{"formula": "Rb₂MnSnTe₄", "sg": "Fddd, #70", "xc": "r2SCAN+rVV10", "E_form [eV/atom]": -0.77}
{"formula": "Y₄Pt", "sg": "I4̄2d, #122", "xc": "r2SCAN", "E_form [eV/atom]": -0.52}
{"formula": "C₈H₁₄Br₂N₂O₂", "sg": "P2₁/c, #14", "xc": "r2SCAN+rVV10", "E_form [eV/atom]": -0.30}
{"formula": "Fr2LiTmAt6", "sg": "Fm-3m", "xc": "r2SCAN+rVV10", "E_form [eV/atom]": -1.39}
{"formula": "Pd₄Ag₃Al", "sg": "I4/mmm, #139", "xc": "r2SCAN", "E_form [eV/atom]": -0.33}
{"formula": "V₄AlSnC₂", "sg": "P6̄m2, #187", "xc": "r2SCAN", "E_form [eV/atom]": -0.46}
{"formula": "Na₆HfO₅", "sg": "I4mm, #107", "xc": "r2SCAN", "E_form [eV/atom]": -2.09}
{"formula": "NaFe₂Br₈", "sg": "P1̄, #2", "xc": "r2SCAN+U+rVV10", "E_form [eV/atom]": -0.72}
{"formula": "EuThPd₂", "sg": "P2₁/m, #11", "xc": "r2SCAN", "E_form [eV/atom]": -0.76}
{"formula": "RbPbIBr2", "sg": "P4/mbm", "xc": "r2SCAN+rVV10", "E_form [eV/atom]": -1.31}
{"formula": "Sr3Pd3Zn", "sg": "Cmcm", "xc": "r2SCAN", "E_form [eV/atom]": -0.61}
{"formula": "Hf₂NbRu₃", "sg": "P4/mmm, #123", "xc": "r2SCAN", "E_form [eV/atom]": -0.65}
{"formula": "HfZr3V8", "sg": "R3m", "xc": "r2SCAN", "E_form [eV/atom]": 0.06}
{"formula": "HfV₂B₄", "sg": "Immm, #71", "xc": "r2SCAN", "E_form [eV/atom]": -0.89}
{"formula": "Mg₃Au₄Ga₂", "sg": "C2/m, #12", "xc": "r2SCAN", "E_form [eV/atom]": -0.45}
{"formula": "Sr₆Bi₂AsI₃", "sg": "C2/m, #12", "xc": "r2SCAN+rVV10", "E_form [eV/atom]": -1.54}
{"formula": "Sr₃P₂O₂S₆", "sg": "P3̄m1, #164", "xc": "r2SCAN", "E_form [eV/atom]": -1.81}
{"formula": "HfZr₂Pd₂Cu₂As₄", "sg": "Pm, #6", "xc": "r2SCAN", "E_form [eV/atom]": -0.74}
{"formula": "Ca₆P₃F", "sg": "Cmc2₁, #36", "xc": "r2SCAN+rVV10", "E_form [eV/atom]": -1.55}
{"formula": "Cs₂CrPu₂Se₆", "sg": "C2/m, #12", "xc": "r2SCAN+rVV10", "E_form [eV/atom]": -1.49}
{"formula": "Al₂SiO₅", "sg": "Pm, #6", "xc": "r2SCAN", "E_form [eV/atom]": -3.15, "measured": "Al2SiO5 (sillimanite, Pnma): formation enthalpy -2586.4 kJ/mol (298 K)"}
{"formula": "ZrRuIn₅", "sg": "P4/mmm, #123", "xc": "r2SCAN", "E_form [eV/atom]": -0.26}
{"formula": "Na₄Ag₂BiAs", "sg": "Amm2, #38", "xc": "r2SCAN", "E_form [eV/atom]": -0.41}
{"formula": "γ-Co₂Zn₁₁", "xc": "r2SCAN", "E_form [eV/atom]": -0.07}
{"formula": "CaCuZn", "sg": "Imm2, #44", "xc": "r2SCAN", "E_form [eV/atom]": -0.20}
{"formula": "La₂Cd₂SbPO₂", "sg": "P4mm, #99", "xc": "r2SCAN", "E_form [eV/atom]": -1.94}
{"formula": "Pb₂SbAt", "sg": "R3̄m, #166", "xc": "r2SCAN+rVV10", "E_form [eV/atom]": -0.27}
{"formula": "Ru₃S₈", "sg": "R3̄, #148", "xc": "r2SCAN", "E_form [eV/atom]": -0.49}
{"formula": "MnAu₅Ga", "sg": "Cmcm, #63", "xc": "r2SCAN", "E_form [eV/atom]": -0.15}
{"formula": "Tl₂Cu₃AcF₁₂", "sg": "R3̄m, #166", "xc": "r2SCAN", "E_form [eV/atom]": -2.46}
{"formula": "TaVMn₂Ir₂Al₂", "sg": "P4̄m2, #115", "xc": "r2SCAN", "E_form [eV/atom]": -0.59}
{"formula": "Sc₆In₂BO", "sg": "Fm3̄m, #225", "xc": "r2SCAN", "E_form [eV/atom]": -1.14}